First-principles data

Q: What does r2SCAN+rVV10 give for the ligand transfer F* + Sn(acac)2 → acac* + SnF(acac), which hands acac to a top Al atom (originally bonded to 5 F) on α-AlF3 (11-20) surface (surface unit cell of 1.39 nm²) (remark: not checked against measurements)?
A: The energy of the most strongly bound state found (relative to the separated reactants) is -3.99 eV and the reaction energy (from the most strongly bound state found to the separated products) is 2.25 eV.

Q: What does RPBE//r2SCAN+rVV10 give for the ligand transfer F* + SiH2Cl2 → Cl* + SiH2FCl, which hands Cl to a top Ga atom (originally bonded to 3 F and 2 O) on fluorine-passivated β-Ga2O3(010) with 11.6 fluorine atoms per nm² (surface unit cell of 1.37 nm²) (remark: not checked against measurements; the surface is metastable, as it has a lower form)?
A: The energy of the most strongly bound state found (relative to the separated reactants) is -0.53 eV.